Ni1 Pt1 Zn3 [C2/c, monoclinic] / DFT (r2SCAN) / mean Bader charge (Ni): -0.09 e / mean Bader charge (Pt): -1.03 e / mean Bader charge (Zn): 0.37 e
Ba2 Ce1 S6 Zr1 [P21/c, monoclinic] / r2SCAN+rVV10 / mean Bader charge (Ba): 1.53 e / mean Bader charge (Ce): 1.95 e / mean Bader charge (Zr): 2.22 e / mean Bader charge (S): -1.21 e
BaEuZnTe3 [Cmcm] / r2SCAN+rVV10 / mean Bader charge (Ba): 1.42 e / mean Bader charge (Eu): 1.40 e / mean Bader charge (Zn): 0.50 e / mean Bader charge (Te): -1.11 e
As1 Fr1 Sn1 [P63mc, hexagonal] / r2SCAN+rVV10 / mean Bader charge (Fr): 0.69 e / mean Bader charge (Sn): 0.28 e / mean Bader charge (As): -0.96 e
Au1 Fe2 Pt9 [P4/mmm, tetragonal] / DFT (r2SCAN) / mean Bader charge (Fe): 1.06 e / mean Bader charge (Pt): -0.24 e / mean Bader charge (Au): 0.03 e
Ca4 Mn2 O7 [Cmce, orthorhombic] / r2SCAN+U / mean Bader charge (Ca): 1.57 e / mean Bader charge (Mn): 1.71 e / mean Bader charge (O): -1.38 e
Mg1 Rh2 Se4 [Fd-3m, cubic] / DFT (r2SCAN) / mean Bader charge (Mg): 1.63 e / mean Bader charge (Rh): 0.40 e / mean Bader charge (Se): -0.61 e
Mn6 Nb1 Ti5 [Immm, orthorhombic] / DFT (r2SCAN) / mean Bader charge (Ti): 1.14 e / mean Bader charge (Nb): 0.46 e / mean Bader charge (Mn): -1.03 e
Mg1 Pd8 Sb2 [Immm, orthorhombic] / DFT (r2SCAN) / mean Bader charge (Mg): 1.61 e / mean Bader charge (Pd): -0.36 e / mean Bader charge (Sb): 0.64 e
Nb14 Rh1 W1 [Cmmm, orthorhombic] / DFT (r2SCAN) / mean Bader charge (Nb): 0.17 e / mean Bader charge (W): -0.88 e / mean Bader charge (Rh): -1.43 e
Cl6 Na1 Pu1 Y1 [P-31c, trigonal] / r2SCAN+U / mean Bader charge (Na): 0.89 e / mean Bader charge (Y): 2.18 e / mean Bader charge (Pu): 1.64 e / mean Bader charge (Cl): -0.78 e
Ba1 Sn1 Y1 [P4/nmm, tetragonal] / DFT (r2SCAN) / mean Bader charge (Ba): 1.15 e / mean Bader charge (Y): 1.27 e / mean Bader charge (Sn): -2.42 e
Fe4 Nb1 Ni15 [P4/mmm, tetragonal] / DFT (r2SCAN) / mean Bader charge (Nb): 1.27 e / mean Bader charge (Fe): 0.53 e / mean Bader charge (Ni): -0.23 e
CoRuZnGa [I-4m2] / DFT (r2SCAN) / mean Bader charge (Co): 0.09 e / mean Bader charge (Ru): -0.68 e / mean Bader charge (Zn): 0.27 e / mean Bader charge (Ga): 0.32 e
Ba2FePdO6 [Fm-3m] / r2SCAN+U / mean Bader charge (Ba): 1.59 e / mean Bader charge (Fe): 1.92 e / mean Bader charge (Pd): 1.53 e / mean Bader charge (O): -1.11 e
P2 S1 Y3 [Immm, orthorhombic] / DFT (r2SCAN) / mean Bader charge (Y): 1.83 e / mean Bader charge (P): -1.97 e / mean Bader charge (S): -1.56 e
Co4 Ge6 Zn1 [I-42m, tetragonal] / DFT (r2SCAN) / mean Bader charge (Co): -0.33 e / mean Bader charge (Zn): 0.49 e / mean Bader charge (Ge): 0.14 e
As1 Ir1 Zr1 [Imm2, orthorhombic] / DFT (r2SCAN) / mean Bader charge (Zr): 1.74 e / mean Bader charge (Ir): -1.23 e / mean Bader charge (As): -0.52 e
Ca2 Mg1 Y1 [P4mm, tetragonal] / DFT (r2SCAN) / mean Bader charge (Ca): 0.97 e / mean Bader charge (Y): -0.30 e / mean Bader charge (Mg): -1.65 e
La6 Sn1 Te5 [C2/m, monoclinic] / r2SCAN+rVV10 / mean Bader charge (La): 1.51 e / mean Bader charge (Sn): -1.87 e / mean Bader charge (Te): -1.44 e
B1 Co4 Ge1 [Pnma, orthorhombic] / DFT (r2SCAN) / mean Bader charge (Co): 0.11 e / mean Bader charge (Ge): -0.06 e / mean Bader charge (B): -0.40 e
Bi1 Cd1 Sb1 Sr2 [Cmc21, orthorhombic] / r2SCAN+rVV10 / mean Bader charge (Sr): 1.40 e / mean Bader charge (Cd): 0.08 e / mean Bader charge (Bi): -1.36 e / mean Bader charge (Sb): -1.51 e
Ag2 Au3 [P-1, triclinic] / DFT (r2SCAN) / mean Bader charge (Ag): 0.22 e / mean Bader charge (Au): -0.15 e
O4 V2 Zn1 [P1, triclinic] / r2SCAN+U / mean Bader charge (Zn): 1.34 e / mean Bader charge (V): 1.93 e / mean Bader charge (O): -1.30 e
ordered MoSe1.5S0.5 [P3m1, trigonal] / r2SCAN+rVV10 / mean Bader charge (Mo): 1.12 e / mean Bader charge (Se): -0.52 e / mean Bader charge (S): -0.70 e
Cu8 Y1 Zn4 [I4/mmm, tetragonal] / DFT (r2SCAN) / mean Bader charge (Y): 1.76 e / mean Bader charge (Cu): -0.21 e / mean Bader charge (Zn): -0.02 e
Au1 Ba1 Ga1 In2 [I4mm, tetragonal] / DFT (r2SCAN) / mean Bader charge (Ba): 1.28 e / mean Bader charge (Au): -1.13 e / mean Bader charge (In): 0.09 e / mean Bader charge (Ga): -0.33 e
Ca3Cu3Si [C2/m] / DFT (r2SCAN) / mean Bader charge (Ca): 1.33 e / mean Bader charge (Cu): -1.04 e / mean Bader charge (Si): -0.87 e
Br1 Cr1 Te1 [P3m1, trigonal] / r2SCAN+rVV10 / mean Bader charge (Cr): 1.12 e / mean Bader charge (Te): -0.51 e / mean Bader charge (Br): -0.62 e
Ag2 Cs2 Pa1 Se4 [C2/m, monoclinic] / r2SCAN+rVV10 / mean Bader charge (Cs): 0.78 e / mean Bader charge (Ag): 0.22 e / mean Bader charge (Pa): 2.09 e / mean Bader charge (Se): -1.02 e
Ag2 F2 S1 Se1 Sr2 [P4mm, tetragonal] / DFT (r2SCAN) / mean Bader charge (Ag): 0.27 e / mean Bader charge (Sr): 1.64 e / mean Bader charge (Se): -1.01 e / mean Bader charge (S): -1.08 e / mean Bader charge (F): -0.86 e
Gd3 Nb1 O4 S3 [Pna21, orthorhombic] / DFT (r2SCAN) / mean Bader charge (Gd): 2.08 e / mean Bader charge (Nb): 2.64 e / mean Bader charge (O): -1.27 e / mean Bader charge (S): -1.27 e